DFT results

Within PBEsol, AgCuHgSnS₄ (space group I4̄, No. 82) is found to have an E_f of -0.30 eV/atom.